Calculated properties

1. tetragonal Ba₂VRuO₆ (#123), +3.6% shear strain between [100] and [001]: PBE (remark: doubtful) net spin moment 0.15 μ_B/atom
2. SnMgO₂, 2D sheet: r²SCAN (remark: without LO-TO splitting) highest Γ-point phonon frequency 638 cm-1
3. α-gallium nitride, at 2.5 GPa: SevenNet-0 (machine-learned potential) softest optical mode frequency at q = 0 (negative if unstable) 134.0 cm-1
4. ScNO4 (I41/amd): LDA bulk modulus K 157 GPa
5. trigonal Cu₂InScO₄ (#164): HSE06 theoretical smallest valence-to-conduction band gap at the same k-point 3.167 eV
6. monoclinic TaVSe₅ (#6), on the lattice of TaNbSe5: PBE net spin moment 0.27 μ_B/atom
7. rhombohedral B₂CS (#160), at 1.5 GPa: LDA direction-averaged hole mass m_h (harmonic mean) 0.394 m0
8. HfSnZr₂Te₈, 2D sheet: PBE (remark: doubtful) density of states within about 0.2 eV of the Fermi energy 0.288 states/eV per atom
9. Ga2AlP3 (I-4m2), on the lattice of Ga2AlAs3: r²SCAN elastic stiffness coefficient c13 26.81 GPa, elastic stiffness coefficient c33 102.2 GPa, elastic stiffness coefficient c44 58.43 GPa, Poisson's ratio (Hill) 0.141, aggregate compressional wave velocity V_P 6.107 km/s, S-wave velocity of the polycrystalline material 3.949 km/s
10. trigonal MgBe₂As₂ (#164): MACE-MPA-0 (machine-learned potential) bulk modulus K 81 GPa
11. InAlN2 (P3m1), +1% biaxial strain in the (0001) plane, other dimensions held: rSCAN theoretical smallest valence-to-conduction band gap at the same k-point 1.354 eV; vs expt.: Al0.5In0.5N (alloy, wurtzite, P63mc): optical gap 2.56 eV (film, sputtered on sapphire, degenerate n-type 10^20-10^21 cm-3, Burstein-Moss shifted)
12. hexagonal Cd₂SbI (#187), at 0.5 GPa: PBE theoretical band-gap energy 0.00 eV
13. monoclinic MgZn₃S₃Se (#6): PET-MAD-S 1.6 (machine-learned potential) E_form -1.13 eV/atom
14. trigonal Pb₃P₂As₄Br₄ (#156), on the lattice of Pb3P2As4I4: LDA (remark: doubtful) density of states within about 0.4 eV of the Fermi energy 0.476 states/eV per atom
15. CoNi3Al4 (Im-3m), -1% biaxial strain in the (001) plane: MEAM (force field) E(ε) − E(0) -0.588 meV per atom, mean in-plane normal stress in the tension-positive convention 0.769 GPa
16. Mo2SSe3 (P2/m): GLLB-SC theoretical smallest valence-to-conduction band gap at the same k-point 1.635 eV